First-principles data

1. N on O's site in amorphous In-Ga-Zn oxide (In:Ga:Zn = 3:2:1), charge -1, as a nitride ion, with N bonded to Ga at 1.86 Å, Ga at 1.87 Å, In at 2.12 Å, In at 2.18 Å: r²SCAN (remark: a learned potential made the glass) highest harmonic wavenumber of the defect with the host atoms frozen 719 1/cm, net Bader charge of that nitrogen atom -1.63 e
2. clean Cu(111) surface, reaction [C4H9S]* + MoO2Cl2 → Cl* + [C4H9S]MoO2Cl at a full inhibitor layer of butanethiol (bound by BuSH → C4H9S* + ½ H2; 6.1 per nm²), 1.48 nm² cell: rev-vdW-DF2//r²SCAN+rVV10 (remark: not checked against measurements; a lower path may exist; from a constrained structure, not a true saddle) apparent barrier (transition state vs. separated reactants) 1.79 eV, ETS − EIS, with the adsorbed state as initial state (IS) 2.30 eV
3. H/Si(110) at a coverage of one H on every top-layer Si atom, etch step (*Si)(*SiH)2SiH + H2O(g) → (*Si)(*SiH)2Si(OH) + H2(g) (H2O replacing H), 1.25 nm² cell: rev-vdW-DF2//r²SCAN+rVV10 (remark: r2SCAN+rVV10 missed its lab check on barriers) E(TS) − E(adsorbed reactants) 1.45 eV, E(TS) − E(separated reactants) 1.32 eV, reverse activation energy relative to the adsorbed products 1.99 eV, effective barrier (largest energy rise from an earlier to a later state along the pathway, including desorption) 1.45 eV
4. gas-phase dissociative electron attachment e⁻ + Al(MeCp)Me2 → Al(MeCp)Me + CH3⁻: PBE0-D3(BJ)//ωB97X-D3(BJ) (remark: not checked against measurements) 0 K thermochemical threshold energy 3.23 eV
5. polar orthorhombic (Pca21) Hf0.5Zr0.5O2 with Gd on 6.25% of the cation sites and compensating vacancies on 1.56% of the O sites, stress-free, one quasi-random Hf15Zr15Gd2O63 cell: r²SCAN+rVV10 (remark: not checked against measurements) direction-averaged optical permittivity 4.84
6. cubic molybdenum (Im3̄m, no. 229), Bᵢ, under 1 bar each of B2H6 and H2, if no compound forms: RPBE on rescaled r²SCAN geometries (remark: the same calculation in r2SCAN missed its lab check on heats of solution) base-10 logarithm of the solid solubility of boron at 100 °C in atoms per matrix atom -14.7, base-10 logarithm of the solid solubility of boron at 400 °C in atoms per matrix atom -5.7
7. cod adsorbed on Rh(111), cod: 1,5-cyclooctadiene: rev-vdW-DF2 shortest C-Rh distance (adsorbate C, surface Rh) 2.17 Å, shortest H-Rh distance (adsorbate H, surface Rh) 2.01 Å, d_max(C-C) within the adsorbate 1.53 Å
8. step NH₃* + O* → NH₂* + OH* on the Ni-terminated δ-Ni₂Si(100) surface (axis setting b < a < c): rev-vdW-DF2 (remark: not checked against measurements) reaction energy for separately adsorbed reactants and products 0.04 eV
9. hexagonal zirconium nickel arsenide Zr₂NiAs₂ (P6₃/mmc, no. 194), r2SCAN structure: r²SCAN+SOC specific Sharvin conductance, (0001) plane 0.158 ×10¹⁵ S/m², specific Sharvin conductance, (101̄0) plane 0.158 ×10¹⁵ S/m², specific Sharvin conductance, (112̄0) plane 0.156 ×10¹⁵ S/m², specific Sharvin conductance, (101̄1) plane 0.160 ×10¹⁵ S/m²
10. YIrSi (Pnma), r2SCAN structure, axes b < a < c: r²SCAN (ρ₀λ)_a, constant mean free path 38.6 ×10⁻¹⁶ Ω m², b-axis ρ₀λ figure of merit in the constant-mean-free-path approximation 21.1 ×10⁻¹⁶ Ω m², (ρ₀λ)_c, constant mean free path 30.7 ×10⁻¹⁶ Ω m², resistivity times electron mean free path (same λ for all states, from the directional mean of the conductivity) 28.3 ×10⁻¹⁶ Ω m²
11. SiI₃ on Co/Si-terminated CoSi(100) with 7.7 preadsorbed O atoms/nm², 1.17 nm² cell: r²SCAN+rVV10//rev-vdW-DF2 (remark: the same calculation in rev-vdW-DF2 missed its lab check on clean surfaces; the surface itself rearranges; the layer rearranges into a lower form than its reference; the layer has a lower arrangement that the search missed; the slab's lower magnetic state isn't used) ΔEf (vs. HI(g), SiH₄(g), H₂(g)) -4.82 eV
12. a-InGaZnO (In:Ga:Zn = 3:1:2), In atom (with a share of the trapped electrons; neighbours O at 2.13, 2.14 and 2.26 Å; nearest metal Zn at 2.57 Å; 2.4 Å from the defect) at interstitial H (charge -1; as a hydroxyl; nearest metals In at 2.4 Å, In at 2.5 Å, Ga at 2.6 Å, Zn at 2.7 Å and Zn at 2.8 Å): r²SCAN ΔSCF (remark: not checked against measurements; a learned potential made the glass; metals trap two of the electrons, and in HSE06 such forms are almost never as stable as charge +1; without the cell's charged background, about 0.2 eV higher per unit of positive charge) In 3d BE shift vs. mean In BE of the defect-free film -0.20 eV
13. Ga–Cd pair (neutral atoms, isolated), lowest electronic state found: scalar-relativistic r²SCAN gap from the lowest to the next electron configuration found with the atoms 1.5 Å apart 0.10 eV, gap from the lowest to the next electron configuration found with the atoms 1.6 Å apart 0.34 eV, gap from the lowest to the next electron configuration found with the atoms 1.8 Å apart 0.77 eV, gap from the lowest to the next electron configuration found with the atoms 2.4 Å apart 0.77 eV, gap from the lowest to the next electron configuration found with the atoms 2.6 Å apart 0.54 eV
14. monoclinic hafnium oxide, Mn_Hf, charge 0, spin 3/2, about C1 symmetry, nucleus: O with 1 Mn at 2.03 Å and 3 Hf at 2.16 to 2.27 Å, 2.03 Å from the atom with the most spin: HSE oxygen-17 hyperfine interaction tensor eigenvalue closest to zero -0.77 MHz, intermediate-magnitude principal value of the ¹⁷O hyperfine tensor -1.13 MHz, principal component of A(¹⁷O) with the largest absolute value 5.74 MHz, core-polarization contribution to the ¹⁷O isotropic hyperfine coupling constant -1.48 MHz
15. gaseous RuCpH(CO), name: carbonyl(cyclopentadienyl)hydridoruthenium: ωB97X-D3(BJ) Hirshfeld charge on Ru 0.28 e, net Hirshfeld charge on the C₅H₅ ligand -0.04 e, net Hirshfeld charge on the single-atom hydrogen ligand of the central ruthenium -0.13 e, charge on the carbonyl ligand from Hirshfeld population analysis -0.11 e
16. the reactant complex of the gas-phase abstraction Ru(C2H5)Cp(CO)2 + Cl → Ru(C2H4)Cp(CO)2 + HCl, doublet: ωB97X-D3(BJ) length of the C–H bond that is cleaved in the reaction 1.10 Å, carbon-hydrogen bond order from Mayer analysis for the bond that the reaction breaks 0.96, Cl-H internuclear distance for the bond formed in going from reactants to products 2.86 Å, MBO of the Cl–H bond that forms in the reaction 0.00